First-principles data

| Compound | System | Method | Remark | Minimum Ta–N bond length [Å] | Longest Ta–N bond [Å] | Ta(surface)-Cl(adsorbate) bond distance [Å] |
|---|---|---|---|---|---|---|
| bare cubic TaN(100), distorted | surface Ta atom (bonded to 4 N, and to Cl of the adsorbate; 0.7 Å below the adsorbate-free surface's top heavy atom) beside reacted SiCl2 (split into ClSi (on N and Ta) and Cl (on Ta)), coverage 0.65 per nm² | r2SCAN+rVV10 | the thin slab distorts; the surface is metastable, as it has a lower form; includes a rearrangement of the slab; other products may be lower | 2.17 | 2.33 | 2.62 |